H1 I2 Rb3 [No. 164] by r2SCAN+rVV10 shifted to the HSE06 gap => ordinary index n$_{o}$ at 589 nm (E ⊥ c) 1.72, refractive index for 589 nm light polarised parallel to the c-axis 1.74
Ba1 In2 P2 [No. 194] by r2SCAN+rVV10 => V$_{zz}$(Ba) -3.29 ×10²¹ V/m², asymmetry parameter of the electric field gradient at Ba 0.00, size of the Ba NMR quadrupolar coupling C$_{Q}$ 18.8 MHz, highest zero-field quadrupole resonance frequency of the Ba nuclei 9.38 MHz, V$_{zz}$(In) -10.2 ×10²¹ V/m², asymmetry parameter of the electric field gradient at In 0.00